Computed values

1. anatase TiO2 with 1 Be for Ti and 2 interstitial H in 8 formula units, lowest arrangement found, stress-free, space group P1, the ideal anatase cell's axes a ≤ b: DFT-LDA (remark: not checked against measurements) a-axis lattice constant 3.615 Å, b-axis length 3.776 Å, lattice constant c 9.588 Å, V per formula unit 32.70 Å³, maximum angular distortion of the unit cell from 90° 1.9 deg
2. β-trisilicon tetranitride [P6_3/m, #176], carbon–boron defect pair (C_N–B_Si), charge -1, spin 1/2, on the N site with 3 Si at a mean 1.73 Å, about Cs symmetry, nucleus: N with 3 Si at 1.73 to 1.74 Å, 2.86 Å from the atom with the most spin, mean of 2 alike: DD-PBE0 on HSE06 geometries ¹⁴N isotropic hyperfine coupling constant 6.15 MHz, dipolar hyperfine coupling T of ¹⁴N (A∥ = A_iso + 2T) 2.83 MHz, ¹⁴N quadrupole coupling constant e²qQ/h -2.10 MHz, spin-up minus spin-down electron count in the atom's Voronoi cell 0.051 electrons
3. the gas-phase oxidative addition Ir(acac)(CO) + CH3OH → IrH(CH3O)(acac)(CO), acac: acetylacetonate: transition-state theory with Eckart tunneling on PW6B95-D3(BJ)//ωB97X-D3(BJ) (remark: the same calculation in ωB97M-V missed its lab check on rates; overstated, as the saddle lies below the reactants; may be far slower at low pressure) base-10 logarithm of the limiting high-pressure rate constant k∞ in cm³ molecule⁻¹ s⁻¹ at 100 °C -9.5, base-10 logarithm of the limiting high-pressure rate constant k∞ in cm³ molecule⁻¹ s⁻¹ at 200 °C -10.3, base-10 logarithm of the limiting high-pressure rate constant k∞ in cm³ molecule⁻¹ s⁻¹ at 300 °C -11.0, base-10 logarithm of the limiting high-pressure rate constant k∞ in cm³ molecule⁻¹ s⁻¹ at 400 °C -11.5
4. the gas-phase reaction Al(CH3CH(CH3)O)(CH3)2 + Si(O)(OSiH3)2 → Al(OSi(OSiH3)2(OCH(CH3)2))(CH3)2, second reactant: a molecular model of a silanone, which is an Si=O; surface modeled: silica: PBE0-D3(BJ)//ωB97X-D3(BJ) (remark: not checked against measurements; the new group bends back onto the metal, which a surface may not allow) 298 K reaction enthalpy -341.4 kJ/mol
5. Pt4 cluster on Ta(110), lowest total energy among the structures sampled, no cluster-surface reaction: RPBE (remark: the same calculation in r2SCAN+rVV10 missed its lab check) energy gain per atom on clustering of isolated adatoms (positive if clustering is favorable) -0.09 eV, reaction energy for cluster(N) → cluster(N−1) + isolated adatom, all adsorbed -0.06 eV, E_form per atom (vs. bulk metal) -1.60 eV, binding energy per atom relative to free atoms (positive = bound) 6.43 eV, splitting energy into 2-atom + 2-atom adsorbed clusters 0.01 eV
6. α-cristobalite SiO2(101) with 4.9 Si-H per nm², reaction Si-H* + aniline → Si-NHPh* + H2, 1.63 nm² cell, gas at 10 Pa: transition-state theory on r²SCAN+rVV10 (remark: this method missed its lab check on sticking probabilities) Arrhenius activation energy referenced to the adsorbed state at 250 °C 1.74 eV, log₁₀ of the Arrhenius prefactor for the surface reaction starting from the adsorbed state, in s⁻¹, at 250 °C 11.9, decadic logarithm of the rate coefficient in s⁻¹ for reaction out of the adsorbed state at 250 °C -4.8, log10 of the reverse rate constant in s⁻¹ at 250 °C -12.1, log10 γ (γ = reaction probability per collision) at 250 °C -18.1
7. wurtzite Al0.67Sc0.33N with oxygen substituted on 6.25% of anion sites and a compensating cation-vacancy concentration of 2.08% of cation sites, single-domain, fully relaxed Al31Sc16N45O3 supercell, one special quasi-random structure: DFT (PBEsol) (remark: not checked against measurements) elastic stiffness constant C11 282 GPa, elastic stiffness constant C12 144 GPa, elastic stiffness constant C13 123 GPa, elastic stiffness constant C33 181 GPa, elastic stiffness constant C44 93 GPa
8. gas-phase dissociative electron attachment e⁻ + Ge(OH)(Me-amd) → Ge(Me-amd)⁻ (rearranged) + OH, Me-amd: N,N'-dimethylacetamidinato: r²SCAN-D4//ωB97X-D3(BJ) (remark: not checked against measurements) thermodynamic threshold (T = 0 K) 3.94 eV